Simulation summary

[rev-vdW-DF2] bare Cu2O(111), ordered monolayer of the thiol C11H24OS (R-SH → RS* + H*, R = 11-hydroxyundecyl, H* on a surface anion), 3.23 molecules per nm², 1 per cell (remark: not checked against measurements; a non-stoichiometric surface may be more stable; includes a rearrangement of the surface): per-molecule reaction energy ΔEr (from the uncoated surface and gaseous reactant, ΔEr < 0 favorable) = -2.58 eV, reaction energy per unit area relative to the uncoated surface and gas-phase molecules (negative = favorable) = -8.3 eV/nm²